{"formula": "PdIn2Se4", "sg": "P21/c", "xc": "r²SCAN+rVV10", "enthalpy of formation [eV/atom]": -0.6}
{"formula": "Na2YbMgS3", "sg": "Pnma", "xc": "r2SCAN", "enthalpy of formation [eV/atom]": -1.7}
{"formula": "CaMgO2", "sg": "P4/n", "xc": "r2SCAN", "enthalpy of formation [eV/atom]": -3.0}
{"formula": "CoAlCrBSe6", "sg": "P1", "xc": "r²SCAN+rVV10", "enthalpy of formation [eV/atom]": -0.5}